First-principles data

We ran r²SCAN on tetragonal zinc titanium nitride (I-42d) and found that its gap slope with pressure is -4.5 meV/GPa, its theoretical gap slope with log volume is 0.78 eV, its theoretical least direct gap slope with log volume is -0.01 eV and its hydrostatic bulk modulus is 172 GPa. When C6H7IO3 (P21) is calculated with r2SCAN+rVV10, the theoretical least direct gap is 2.78 eV and the theoretical band gap with spin-orbit coupling is 2.72 eV. When Ac3Ga2CrO9 (P-3m1) is calculated with r2SCAN+U shifted to the HSE06 gap, the refractive index at long wavelengths is 2.06, the electronic permittivity is 4.23, the refractive index at 589 nm is 2.09, the birefringence at long wavelengths is 0.001, the birefringence at 589 nm is 0.001 and the Abbe number is 49. We ran r²SCAN on monoclinic InMn8Nb3 (Cm) and found that its plasma frequency is 1.28 eV, its rms Fermi velocity is 1.05 ×10⁵ m/s, its resistivity times mean free path is 34.7 ×10⁻¹⁶ Ω m², its lowest plasma frequency is 0.88 eV, its highest plasma frequency is 1.76 eV and its resistivity times mean free path along best axis is 20.3 ×10⁻¹⁶ Ω m².